At the optB88-vdW level, the (1 0 0) facet of β-Ga2O3 in C2/m (d_slab = 6.0 Å) (remark: doubtful: it includes the strain energy of another functional's geometry) shows a surface formation energy of 0.73 J/m^2.
At the PBEsol level, Au2Cu in P-3m1 shows a cell parameter along the c axis of 6.676 angstrom, a D_calc of 16.23 g/cm3, an average nearest-neighbour interatomic distance of 2.666 angstrom and a minimum interatomic distance of 2.666 angstrom.
At the PBEsol level, a two-dimensional crystal of ordered GaTe0.5Se0.5 (remark: doubtful) shows an electron affinity (EA) of 4.17 eV.
According to PBE, an In-for-Ge substitution in ZrGeO4 in P4/nbm (substitution level 1/4) (remark: doubtful: it includes the strain energy of another functional's geometry) has a substitution energy E_sub of 2.22 eV.